Calculated properties

rocksalt AlN co-doped with 8.33% Ca on the cation sublattice and 8.33% O on the anion sublattice, fully relaxed, single Al44Ca4N44O4 SQS by HSE06 on r²SCAN+rVV10 geometries (remark: not checked against measurements) → highest filled level relative to the wurtzite phase's (aligned at the anions) 0.35 eV, lowest empty level relative to the wurtzite phase's (aligned at the anions) 0.96 eV
zb-AlN:Mg,Ta with Mg on 16.7% and Ta on 8.33% of cation sites, fully relaxed, single Al36Mg8Ta4N48 SQS by HSE06 on r²SCAN+rVV10 geometries (remark: not checked against measurements) → highest filled level relative to the wurtzite phase's (aligned at the anions) 0.53 eV, lowest empty level relative to the wurtzite phase's (aligned at the anions) -0.89 eV
(Ca, Ge) co-doped layered hexagonal AlN with 12.5% Ca and 12.5% Ge on the cation sites, layers held flat, fully relaxed, single Al36Ca6Ge6N48 SQS by HSE06 on r²SCAN+rVV10 geometries (remark: not checked against measurements) → highest filled level relative to the wurtzite phase's (aligned at the anions) 0.41 eV, lowest empty level relative to the wurtzite phase's (aligned at the anions) 0.31 eV
rock salt Al0.67Sc0.33N with Ga on 25% of the cation sites, stress-free, one quasi-random Al20Sc16Ga12N48 cell by HSE06 on r²SCAN+rVV10 geometries (remark: not checked against measurements) → highest filled level relative to the wurtzite phase's (aligned at the anions) 0.91 eV, lowest empty level relative to the wurtzite phase's (aligned at the anions) -0.80 eV
layered hexagonal (held flat) Al0.67Sc0.33N with Hf on 18.8% of the cation sites and compensating vacancies on 6.25% of the cation sites, stress-free, one quasi-random Al20Sc16Hf9N48 cell by HSE06 on r²SCAN+rVV10 geometries (remark: not checked against measurements) → highest filled level relative to the wurtzite phase's (aligned at the anions) 0.22 eV, lowest empty level relative to the wurtzite phase's (aligned at the anions) -0.15 eV
rocksalt Al0.67Sc0.33N co-doped with 8.33% Mg on the cation sublattice and 8.33% O on the anion sublattice, fully relaxed, single Al28Sc16Mg4N44O4 SQS by HSE06 on r²SCAN+rVV10 geometries (remark: not checked against measurements) → highest filled level relative to the wurtzite phase's (aligned at the anions) 0.86 eV, lowest empty level relative to the wurtzite phase's (aligned at the anions) -0.78 eV
layered hexagonal (held flat) AlN with Mg on 4.17% of the cation sites and Si on 4.17% of the cation sites, stress-free, one quasi-random Al44Mg2Si2N48 cell by HSE06 on r²SCAN+rVV10 geometries (remark: not checked against measurements) → highest filled level relative to the wurtzite phase's (aligned at the anions) 1.02 eV, lowest empty level relative to the wurtzite phase's (aligned at the anions) 0.20 eV
sphalerite-type Al0.75Sc0.25N with Ge occupying 12.5% of the cation sublattice and compensating vacancies occupying 4.17% of it, fully relaxed, single Al28Sc12Ge6N48 SQS by HSE06 on r²SCAN+rVV10 geometries (remark: not checked against measurements) → highest filled level relative to the wurtzite phase's (aligned at the anions) 0.26 eV, lowest empty level relative to the wurtzite phase's (aligned at the anions) -0.67 eV
rocksalt-structured AlN with 8.33% of its cation sites taken by Ca and 4.17% by V, fully relaxed, single Al42Ca4V2N48 SQS by HSE06 on r²SCAN+rVV10 geometries (remark: not checked against measurements) → highest filled level relative to the wurtzite phase's (aligned at the anions) 0.25 eV, lowest empty level relative to the wurtzite phase's (aligned at the anions) -0.48 eV
zinc blende GaN with Y on 41.7% of the cation sites, stress-free, one quasi-random Ga28Y20N48 cell by HSE06 on r²SCAN+rVV10 geometries (remark: not checked against measurements) → highest filled level relative to the wurtzite phase's (aligned at the anions) 0.08 eV, lowest empty level relative to the wurtzite phase's (aligned at the anions) -0.06 eV
hafnium-doped, cation-deficient Al0.67Sc0.33N, hexagonal BN-like polymorph with planarity enforced, 12.5% dopant and 4.17% compensating vacancies on cation sites, fully relaxed, single Al24Sc16Hf6N48 SQS by HSE06 on r²SCAN+rVV10 geometries (remark: not checked against measurements) → highest filled level relative to the wurtzite phase's (aligned at the anions) 0.64 eV, lowest empty level relative to the wurtzite phase's (aligned at the anions) -0.40 eV
zb-Al0.75Sc0.25N:Ca,Zr with Ca on 4.17% and Zr on 4.17% of cation sites, fully relaxed, single Al32Sc12Zr2Ca2N48 SQS by HSE06 on r²SCAN+rVV10 geometries (remark: not checked against measurements) → highest filled level relative to the wurtzite phase's (aligned at the anions) 0.12 eV, lowest empty level relative to the wurtzite phase's (aligned at the anions) -0.42 eV
(Mg, Si) co-doped layered hexagonal GaN with 4.17% Mg and 4.17% Si on the cation sites, layers held flat, fully relaxed, single Ga44Mg2Si2N48 SQS by HSE06 on r²SCAN+rVV10 geometries (remark: not checked against measurements) → highest filled level relative to the wurtzite phase's (aligned at the anions) 0.50 eV, lowest empty level relative to the wurtzite phase's (aligned at the anions) -0.03 eV
(Mg, Hf) co-doped layered hexagonal AlN with 4.17% Mg and 4.17% Hf on the cation sites, layers held flat, fully relaxed, single Al44Mg2Hf2N48 SQS by HSE06 on r²SCAN+rVV10 geometries (remark: not checked against measurements) → highest filled level relative to the wurtzite phase's (aligned at the anions) 1.05 eV, lowest empty level relative to the wurtzite phase's (aligned at the anions) 0.19 eV
layered hexagonal GaN alloyed with Y (4.17% of the cation sublattice), flat layers imposed, fully relaxed, single Ga46Y2N48 SQS by HSE06 on r²SCAN+rVV10 geometries (remark: not checked against measurements) → highest filled level relative to the wurtzite phase's (aligned at the anions) 0.58 eV, lowest empty level relative to the wurtzite phase's (aligned at the anions) -0.04 eV
layered hexagonal (held flat) GaN with Zn on 6.25% of the cation sites and compensating vacancies on 2.08% of the N sites, stress-free, one quasi-random Ga45Zn3N47 cell by HSE06 on r²SCAN+rVV10 geometries (remark: not checked against measurements) → highest filled level relative to the wurtzite phase's (aligned at the anions) 0.42 eV, lowest empty level relative to the wurtzite phase's (aligned at the anions) 0.18 eV